crystal; space group; case; theory; remark; result
reaction TiCpCl3* + SiI3* → TiCpCl2* + SiClI3* on Si/Ti-terminated C54-TiSi2(131) (axes a < b < c); -; -; harmonic transition-state theory on optB88-vdW//rev-vdW-DF2; "the same calculation in rev-vdW-DF2 missed its lab check on barriers; only an estimate, as no saddle converged; a reactant or product has no intact minimum"; "log10 of the forward rate constant in s⁻¹ at 200 °C, per site at unit coverages -5.1; log10 of the forward rate constant in s⁻¹ at 300 °C, per site at unit coverages -2.1; log10 of the forward rate constant in s⁻¹ at 400 °C, per site at unit coverages 0.0"
Co(CH2CHCH2)(CO)3* → Co(CH2CHCH2)(CO)2* + CO* over CoSi(100) terminated by Co and Si, N(CH3)2 precoverage 2.6 nm⁻²; -; 1.56 nm² of surface per periodic cell; RPBE//rev-vdW-DF2; -; E_TS relative to the gas-phase reactant 0.73 eV
otherwise clean Si(111)-2×2 with adatoms; -; reaction I* + H* → HI(g) (recombinative desorption) at an adatom and the nearest rest atom (Si-I and Ge-H), cell cross-section 1.54 nm² parallel to the surface; r²SCAN+rVV10; not checked against measurements; reaction energy including product desorption 2.27 eV
amorphous indium gallium zinc oxide with an atomic ratio of In:Ga:Zn = 10:1:1; -; O atom (bonded to 3 In and 1 Zn at 2.12 to 2.18 Å), sample 7, generated by quenching, no defect introduced; HSE06 on r²SCAN geometries; "such values missed their lab check; a learned potential made the glass"; ¹⁷O quadrupolar coupling constant C_Q 2.72 MHz
NO on O-precovered Rh(111) (9.9 O/nm²); -; 1.01 nm² of surface per periodic cell; rev-vdW-DF2; "this method missed its lab check on clean surfaces; the layer rearranges into a higher form than its reference, and a lower one may exist; the search may have missed a lower arrangement of the layer"; "adsorption energy ΔE_ads (exothermic negative) -1.74 eV; E_ads − E_ads(clean surface), positive if weaker 0.94 eV"
α-cristobalite SiO2(101) with 4.9 single silanols per nm²; -; "surface O atom (bonded to Si, and to Sb of the adsorbate; 0.3 Å below the adsorbate-free surface's top heavy atom) beside the adsorbed product of the step O-Sb(OEt)2* + H → O-Sb(OEt)* + EtOH (earlier: Sb(OEt)3 binds at O-H and loses OEt as EtOH), coverage 0.61 per nm²"; PBEsol ΔSCF on r²SCAN+rVV10 geometries; "its lab check passed, but had no case like this; the product may have lower forms; less sure, as electrons probably drifted into a level that the hole pulls down"; "O 1s core-level binding energy (CLBE, from the surface's pre-adsorption vacuum level, aligned to one measured peak) 537.03 eV; O 1s core-level shift with respect to the substrate line -0.91 eV"
Au at an Ti site in a-Ti42C17N41; -; sample mean, one value per site; RPBE on r²SCAN geometries; "not checked against measurements; a learned potential made the glass; some hops differ from the host atom's; some hops don't start from their lowest state; only 2 sites gave a value; sites were chosen for an easy hop of the host's atom"; dopant–vacancy pair binding energy, adjacent Ti vacancy, positive if attractive 0.14 eV
HfO2; Pca21; nearest-neighbor O_i–Ti_Hf pair, charge -1, spin 1/2, about C1 symmetry, nucleus: Hf with 8 O at 2.05 to 2.39 Å, 4.37 Å from the atom with the most spin; DD-PBE0 on HSE06 geometries; "this charge is never the stable one; the electron may be partly the host's own"; spin density integrated over the atom's Voronoi cell 0.011 electrons